Simulation summary

LaSn3 (110) (Pm-3m)/AlAs (110) (F-43m) interface by r²SCAN+rVV10 -> shortest nearest-neighbour distance across the interface 2.72 angstrom, interface dipole -0.58 eV
K (110) (Im-3m)/GaGeTe (0001) (R-3m) interface by r²SCAN+rVV10 -> shortest nearest-neighbour distance across the interface 3.44 angstrom, interface dipole -1.45 eV
DyH2 (110) (Fm-3m)/YNiBi (110) (F-43m) interface by r²SCAN+rVV10 -> shortest nearest-neighbour distance across the interface 1.62 angstrom, interface dipole -1.72 eV
IrO2 (101) (P4_2/mnm)/As2S3 (010) (P2_1/c) interface by r²SCAN+rVV10 -> shortest nearest-neighbour distance across the interface 2.29 angstrom, interface dipole 0.56 eV
P63/mmc Ti3Al(0001) on Pnma BaCu2S2(100) by r²SCAN+rVV10 -> shortest nearest-neighbour distance across the interface 2.40 angstrom, interface dipole -0.46 eV
R-3 Mo3Te4(01-12) on C2/m BiSe2(100) by r²SCAN+rVV10 -> shortest nearest-neighbour distance across the interface 2.55 angstrom, interface dipole 0.63 eV
Fm-3m LaTe(100) on Pna21 MgSiN2(010) by r²SCAN+rVV10 -> shortest nearest-neighbour distance across the interface 2.36 angstrom, interface dipole -0.30 eV
CdO (100) (Fm-3m)/SiO2 (001) (I-42d) interface by r²SCAN+rVV10 -> shortest nearest-neighbour distance across the interface 1.70 angstrom, interface dipole -4.00 eV